Computed values

a-O66.67Hf16.67Si16.67, nickel-on-silicon substitution (Ni_Si); DFT-HSE06 (remark: this method failed its lab check; a learned potential made the glass); std. dev. of the 0/-1 charge transition level (above VBM, over sites) 0.30 eV; std. dev. of the -1/-2 charge transition level (above VBM, over sites) 0.50 eV; std. dev. of the -2/-3 charge transition level (above VBM, over sites) 0.56 eV
amorphous AlN, Fe on Al's site; DFT-HSE06 (remark: this method failed its lab check in oxides; a learned potential made the glass); std. dev. of the +1/0 charge transition level (above VBM, over sites) 0.37 eV
a-O71.43Ta28.57, cobalt interstitial (Co_i); DFT-HSE06 (remark: this method failed its lab check; a learned potential made the glass; the carrier often lies away from the defect); std. dev. of the +4/+3 charge transition level (above VBM, over sites) 0.22 eV; std. dev. of the +4/+2 charge transition level (above VBM, over sites) 0.16 eV
a-O45.45Hf18.18Si18.18N18.18, ruthenium-on-hafnium substitution (Ru_Hf); DFT-HSE06 (remark: this method failed its lab check in oxides; a learned potential made the glass); std. dev. of the +1/0 charge transition level (above VBM, over sites) 0.27 eV; std. dev. of the 0/-1 charge transition level (above VBM, over sites) 0.23 eV; std. dev. of the -1/-2 charge transition level (above VBM, over sites) 0.18 eV
a-O66.67Sn33.33, silver interstitial (Ag_i); DFT-HSE06 (remark: this method failed its lab check; a learned potential made the glass); std. dev. of the +3/+2 charge transition level (above VBM, over sites) 0.68 eV; std. dev. of the +3/+1 charge transition level (above VBM, over sites) 0.24 eV
amorphous HfO2, Pd on Hf's site; DFT-HSE06 (remark: this method failed its lab check; a learned potential made the glass); std. dev. of the -2/-4 charge transition level (above VBM, over sites) 0.36 eV